Computed values

Within PBEsol, monoclinic Mg3ZnSeTe3 [Cm] is found to have an incompressibility of 41 GPa.

Within PET-OMAD-S (machine-learned potential), tetragonal Ta4TiW5 [P4/mmm] is found to have an incompressibility of 221 GPa.

Pt3Ag2Cu [P-3m1] was studied in PET-MAD-S 1.6 (machine-learned potential), where its incompressibility equals 170 GPa.

orthorhombic CaO4Br2 [Ccce] was studied in BLYP+D3(BJ), where its incompressibility equals 38 GPa.

Within HSE06, hexagonal Sc2PBi [P6_3/mmc] is found to have an incompressibility of 82 GPa.

InGa3Sb4 [P3m1] was studied in PBEsol, where its incompressibility equals 48 GPa.

Within LDA, TiWCr2 [Fm-3m] is found to have an incompressibility of 253 GPa.

Within AM05, cubic AuZn3 [Pm-3m] is found to have an incompressibility of 118 GPa.

Within PBEsol, trigonal Sr3S2Te [P-3m1] is found to have an incompressibility of 46 GPa.

ScGa2AlN4 [Pmm2] was studied in PBEsol, where its incompressibility equals 176 GPa.

monoclinic Ba2Sb2O5 [P2_1/c] was studied in MACE-MPA-0+D3(BJ) (machine-learned potential), where its incompressibility equals 63 GPa.

Within PBEsol, YNb2Ru3 [P4/mmm] is found to have an incompressibility of 168 GPa.

Within MACE-MPA-0 (machine-learned potential), trigonal Rb2NaRhH6 [P-3m1] is found to have an incompressibility of 15 GPa.

monoclinic SrMgYWO6 [Cm] was studied in HSE06, where its incompressibility equals 154 GPa.

rhombohedral Ag2PtF6 [R-3] was studied in PBEsol, where its incompressibility equals 22 GPa.

orthorhombic LaGaAl [Amm2] was studied in PBEsol, where its incompressibility equals 70 GPa.

tetragonal MgGa2Se4 [P-42m] was studied in r²SCAN, where its incompressibility equals 44 GPa.

Within rVV10, monoclinic Sb2STeSe [P2/m] is found to have an incompressibility of 37 GPa.

Within PBEsol, cubic SrPdCu4 [F-43m] is found to have an incompressibility of 106 GPa.

Within PBEsol+U+D3(BJ), Cd2BiSbO6 [R-3] is found to have an incompressibility of 146 GPa.

monoclinic TaNb2Os3Rh6 [C2/m] was studied in PET-OMAD-S (machine-learned potential), where its incompressibility equals 276 GPa.

Within HSE12s, tetragonal SrCa2Al [P4/mmm] is found to have an incompressibility of 20 GPa.

rhombohedral Al7P2As3Sb2 [R3m] was studied in PET-OMAD-S+D3(BJ) (machine-learned potential), where its incompressibility equals 69 GPa.

Within PBEsol, monoclinic Gd3RbNa2S6 [C2/m] is found to have an incompressibility of 45 GPa.